## MnV4PtC2 (Immm)
DFT-PBEsol results
remark: doubtful: the cell and its end members may not have kept one structure
alloy formation enthalpy from the Immm parent compounds V₅PtC₂ and Mn₅PtC₂: -77.81 meV atom⁻¹